| formula | symmetry | case | method | surface energy σ [J/m2] |
|---|---|---|---|---|
| rhombohedral zirconium niobium carbide Zr3NbC4(0001) slab | #166 | top layer half a layer of Nb, then C | r2SCAN | 3.84 |
| 6H-SrIrO3 | C2/c | (001) surface, ending in half a plane of Ir over O | r2SCAN | 1.30 |
| orthorhombic intermetallic SrMgPd(101) slab | #62 | top layer SrPd, then Sr | r2SCAN | 0.64 |
| monoclinic rubidium sodium titanium oxide RbNaTiO3(010) slab | #15 | top layer Rb, then O | r2SCAN | 0.67 |
| orthorhombic yttrium copper oxide YCuO3(111) slab | #57 | top layer O, then CuO2 | r2SCAN | 1.05 |
| Fe(SO4)F | C2/c | (11-1) surface, ending in O over S, O and 2 O | r²SCAN+U | 0.48 |
| orthorhombic ordered Rb0.5Li0.5Br(001) slab | #63 | top layer half a layer of Br, then RbLiBr | r²SCAN+rVV10 | 0.31 |
| double perovskite Sr2ScNbO6(010) slab | #14 | top layer 2 O, then Sr2ScNbO2 | r2SCAN | 1.34 |
| CoPd2Pt2 | I4/mmm | (101) surface, ending in half a plane of Co over Pd | r2SCAN | 1.92 |
| cubic mercury telluride HgTe(110) slab | #216 | top layer HgTe, then HgTe | r²SCAN+rVV10 | 0.26 |
| tetragonal intermetallic RuPdAl2(001) slab | #123 | top layer half a layer of Pd, then Al | r2SCAN | 2.10 |
| hexagonal cobalt silicide Co3Si(10-11) slab | #194 | top layer 2 Co, then CoSi | r2SCAN | 2.24 |
| tetragonal ordered Hg0.5Zn0.5Te(110) slab | #122 | top layer Te, then HgZn | r²SCAN+rVV10 | 0.35 |
| V(PO4)F | C2/c | (11-1) surface, ending in half a plane of O over P, half a plane of O and 2 O | r²SCAN+U | 0.85 |
| Pr2Be2GeO7 | P-421m | (101) surface, ending in Pr over 2 O | r2SCAN | 1.60 |
| B1 LaSb(110) slab | - | top layer LaSb, then LaSb | r²SCAN+rVV10 | 1.18 |
| tetragonal nickel germanide Ni3Ge(112) slab | #139 | top layer Ni3Ge, then Ni3Ge | r2SCAN | 1.67 |
| monoclinic Zr(C2O4)(OH)2(110) slab | #15 | top layer O, then CH | r2SCAN | 0.96 |
| tetragonal intermetallic HfNi2Pt(111) slab | #123 | top layer HfNi2Pt, then HfNi2Pt | r2SCAN | 2.06 |
| Sc4NiPt2Zn | R-3m | (0001) surface, ending in half a plane of Zn over Sc | r2SCAN | 1.39 |
| tetragonal intermetallic La2IrGa10(101) slab | #139 | top layer Ga, then Ga, Ga, Ga and La | r2SCAN | 1.01 |
| monoclinic cesium titanium chloride Cs3TiCl6(100) slab | #15 | top layer half a layer of TiCl2, then Cl | r²SCAN+U+rVV10 | 0.44 |
| rhombohedral Sr6YSc(BO3)6(10-11) slab | #148 | top layer half a layer of ScO2, then O | r2SCAN | 1.36 |
| tetragonal YNbO4 | I41/a | (001) surface, ending in 2 O over YNb | r2SCAN | 1.00 |